Calculated properties

[HISS] alpha-quartz SiO2 (P3221), Re on Si's site, net spin 4 μB at charge -1 and 3 μB at charge -2, in a metastable form at charge -1 (remark: the carrier changes its orbital on the way; one vibration describes it poorly; such barriers missed their lab check, and real ones can be far lower): Marcus electron-capture barrier, q = -1 = 0.11 eV, Eb (Marcus), hole capture, q = -2 = 1.36 eV
[DD-r2SCAN] wurtzite GaN, Ir(Ga), net magnetization 1 μB (q = +1), 2 μB (q = 0) (remark: such barriers missed their lab check, and real ones can be far lower): Marcus electron-capture barrier, q = +1 = 0.37 eV, Eb (Marcus), hole capture, q = 0 = 0.80 eV
[hybrid DFT (HSE06)] monoclinic HfO2, Ni(Hf), net magnetization 2 μB (q = -2), 1 μB (q = -3) (remark: the carrier changes its orbital on the way; one vibration describes it poorly; from an extrapolated curve; such barriers missed their lab check, and real ones can be far lower): Marcus electron-capture barrier, q = -2 = 0.24 eV
[hybrid DFT (HSE06)] 4H-SiC, V(C), C(k) site, total magnetization 0 μ_B (q = +2) and 1 μ_B (q = +1) (remark: the carrier changes its orbital on the way; such barriers missed their lab check, and real ones can be far lower): Marcus electron-capture barrier, q = +2 = 0.33 eV, Eb,p (classical, CC diagram, q = +1 before capture) = 0.45 eV, Eb (Marcus), hole capture, q = +1 = 0.51 eV
[HISS] diamond cubic Si, V(Si)-V(Si) associate, net magnetization 0 μB (q = 0), 1 μB (q = -1) (remark: may be a broken-symmetry spin state; the spin is unsure; the carrier changes its orbital on the way; such barriers missed their lab check, and real ones can be far lower): Eb (Marcus), hole capture, q = -1 = 0.63 eV
[DD-r2SCAN] beta-Si3N4 (P63/m), interstitial O, net spin 0 μB at charge 0 and 1 μB at charge -1 (remark: a lower electronic state was found; one charge is never the lowest (negative U); the carrier changes its orbital on the way; such barriers missed their lab check, and real ones can be far lower): Marcus electron-capture barrier, q = 0 = 0.02 eV, Eb,p (classical, CC diagram, q = -1 before capture) = 0.00 eV, Eb (Marcus), hole capture, q = -1 = 0.02 eV
[DD-r2SCAN] monoclinic ZrO2, Cr(Zr), net magnetization 3 μB (q = -1), 4 μB (q = -2) (remark: one vibration describes it poorly; the host also self-traps holes; such barriers missed their lab check, and real ones can be far lower): Eb (Marcus), hole capture, q = -2 = 1.40 eV
[hybrid DFT (HSE06)] beta-Ga2O3, W(Ga), at the Ga site with 6 O neighbors (average distance 2.00 Å), spin moment 0 μB in the +3 charge state and 1 μB in the +2 charge state (remark: such barriers missed their lab check, and real ones can be far lower): Marcus electron-capture barrier, q = +3 = 0.29 eV